{"formula": "Cu2NiSe3", "sg": "P-6m2, hexagonal", "xc": "AM05", "remark": "doubtful: the average over energy may be far from the value at the Fermi level itself, and can even change the other way", "DOS near EF (about ±0.4 eV) [states/eV per atom]": 0.690}
{"formula": "WTiO4", "sg": "Pmn2_1, orthorhombic", "case": "biaxially strained by -1% in the (001) plane", "xc": "DFT-r2SCAN", "volume per atom [Å^3/atom]": 10.8}
{"formula": "β-Si3N4", "sg": "P63/m", "case": "-0.8% biaxial strain in the (0001) plane", "xc": "PBE+D3", "elastic strain energy [meV atom⁻¹]": 2.311, "average in-plane stress (tensile positive) [GPa]": -4.426}
{"formula": "Sb2BiClI2", "sg": "Pmc2_1, orthorhombic", "xc": "PBE+D3(BJ)", "ΔEf [eV per atom]": -0.38}
{"formula": "SnWSe4", "sg": "P2/m", "xc": "rev-vdW-DF2", "volume per atom [Å^3/atom]": 24.0}
{"formula": "Zr2Fe3Ni", "sg": "P6_3/mmc, hexagonal", "xc": "DFT-PBE", "unit cell dimension a [Å]": 4.879, "unit cell dimension c [Å]": 16.49}
{"formula": "LuBa2Cu3O7", "sg": "Pmmm, orthorhombic", "xc": "DFT-PBEsol", "volume per atom [Å^3/atom]": 12.8}
{"formula": "Zr2Nb2MoC5", "sg": "R-3m, rhombohedral", "case": "biaxially strained by +3% in the (11-20) plane", "xc": "DFT-PBE", "unit cell dimension c [Å]": 40.39, "density [g cm⁻³]": 7.110, "average distance from each atom to its closest neighbor [Å]": 2.271, "distance from carbon to the closest atom in its first coordination shell [Å]": 2.235, "maximum distance from C to its first-shell neighbors [Å]": 2.414, "strain perpendicular to the (11-20) plane [%]": -1.740}
{"formula": "HfWC2", "sg": "P3m1, trigonal", "xc": "WC", "DOS near EF (about ±0.4 eV) [states/eV per atom]": 0.340}
{"formula": "ordered In0.25Ga0.75N", "sg": "P3m1, trigonal", "case": "biaxially strained by -0.5% in the (0001) plane", "xc": "DFT (LDA)", "elastic strain energy [meV atom⁻¹]": 0.711, "average in-plane stress (tensile positive) [GPa]": -1.885}
{"formula": "ordered Hf0.5Ti0.5GeSi", "sg": "C2, monoclinic", "case": "uniaxial [001] strain of +0.8%", "xc": "DFT-r2SCAN", "maximum distance from Ti to its first-shell neighbors [Å]": 3.350, "mean ε_trans [%]": -0.148}
{"formula": "NaAuClBr", "sg": "R3m, rhombohedral", "xc": "DFT-PBE", "volume per atom [Å^3/atom]": 30.4}
{"formula": "ZrNCl", "case": "2D slab, biaxial strain ε∥ = -2.4%", "xc": "revPBE", "ionization potential (IP) [eV]": 6.24}
{"formula": "ordered Mg0.2Zn0.8O", "sg": "C2/m, monoclinic", "xc": "DFT-r2SCAN", "ΔEf [eV per atom]": -1.82}
{"formula": "FeCoNi2", "sg": "F-43m, cubic", "case": "external pressure of 9 GPa", "xc": "EAM (force field)", "volume per atom [Å^3/atom]": 10.7}
{"formula": "La3Ga5MnO14", "sg": "P321", "xc": "PBE+U", "ΔEf [eV per atom]": -2.79}